Calculated properties

Compound & Symmetry & Case & Functional & Remark & Maximum zone-center phonon frequency (no LO-TO splitting) [cm^-1] \\
\hline
LiO2Cl & Cmcm & at 1 GPa & HSE06+D3 & without LO-TO splitting & 895 \\